Calculated properties

MgZrPdCu in F-43m, (110) surface, 6.8 Å film / optB88-vdW (remark: doubtful: it includes the strain energy of another functional's geometry) / surface energy per unit area 1.46 J m-2
cubic VCr (111) in Fd-3m, 6.6 Å thick film / SevenNet-0 (machine-learned potential) / surface energy per unit area 3.21 J m-2
rhombohedral Sc2PBi (11-20) in R3m, 7.4 Å thick film / r2SCAN / surface energy per unit area 1.09 J m-2
BaAuBiSe3 in P21/m, (001) surface, 9.1 Å film / PET-MAD-S 1.6 (machine-learned potential) / surface energy per unit area 0.37 J m-2
tetragonal Pd3AuZn4 (110) in P4/mmm, 10.2 Å thick film / PBEsol / surface energy per unit area 1.42 J m-2
monoclinic La3RuTe (010) in C2/m, 6.5 Å thick film / HSE06 (remark: doubtful: it includes the strain energy of another functional's geometry) / surface energy per unit area 0.83 J m-2
cubic RhCo3 (311) in Pm-3m, 4.3 Å thick film / PBEsol+SOC / surface energy per unit area 2.70 J m-2
hexagonal Zr2Se (11-20) in P63/mmc, 6.9 Å thick film / PBEsol / surface energy per unit area 1.62 J m-2
rhombohedral Ru2CoNi (11-20) in R-3m, 5.2 Å thick film / HSE06 (remark: doubtful: it includes the strain energy of another functional's geometry) / surface energy per unit area 2.39 J m-2
tetragonal LaYAgAl (110) in P4mm, 5.0 Å thick film / HSE06 (remark: doubtful: it includes the strain energy of another functional's geometry) / surface energy per unit area 0.98 J m-2
rhombohedral PtAg (10-11) in R-3m, 7.2 Å thick film / PET-OMAD-S (machine-learned potential) / surface energy per unit area 1.42 J m-2
tetragonal Rh5Pt3 (110) in P4/mmm, 9.6 Å thick film / PBEsol / surface energy per unit area 2.61 J m-2